| Compound | Symmetry | System | Method | Distance from the Ru atom to its nearest neighbour, Te (charge +2) [Å] | Distance from the Ru atom to its nearest neighbour, Sb (charge 0) [Å] |
|---|---|---|---|---|---|
| Bi<sub>3</sub>SbTe<sub>6</sub> | No. 166 | Ru<sub>i</sub> defect, an ordered alloy | DD-RSH-CAM | 2.74 | 2.68 |